Simulation summary

When a Ga atom (bonded to 4 O; 3.61 Å from the defect) at an O vacancy holding one H (charge -1; as H on metal; the missing O was bonded to 3 In and 1 Zn; nearest metals In at 1.7 Å, Zn at 2.0 Å, In at 2.5 Å, In at 2.7 Å and In at 2.8 Å) in amorphous InGaZnO4 of low density (5.53 g/cm³) is calculated with LAK on r2SCAN geometries (remark: such values missed their lab check; a learned potential made the glass; it may ionize in a larger cell; metals trap two of the electrons, and in HSE06 such forms are almost never as stable as charge +1), the ⁷¹Ga C_Q is 13.6 MHz.